At the r2SCAN with a full core hole level, an O atom (neighbours Ga at 1.83 Å (which has 4 O), Zn at 1.88 Å (4 O), Zn at 2.02 Å (4 O)) in amorphous InGaZnO4 (cooled at 3 K/ps) (defect-free, quenched sample 7, 1 eV broadening, energy scale calibrated to ZnO's measured peak) (remark: such values missed their lab check; a learned potential made the glass) shows an onset of the O K-edge absorption (where the cross-section reaches 0.25 Mb) of 532.11 eV, a centroid of the O K-edge absorption (over 528 to 548 eV) of 538.65 eV, a peak energy of the O K-edge absorption (1st of 3 peaks) of 534.4 eV, a peak energy of the O K-edge absorption (2nd of 3 peaks) of 536.1 eV and a peak energy of the O K-edge absorption (3rd of 3 peaks) of 542.2 eV.